DFT results

crystal & functional & remark & 0 K thermochemical threshold energy [eV] \\
\hline
the gas-phase dissociative ionization e⁻ + SbBr2(NH2) → SbBr2 + NH2⁺ + 2 e⁻ & PBE0-D3(BJ)//ωB97X-D3(BJ) & not checked against measurements & 13.80 \\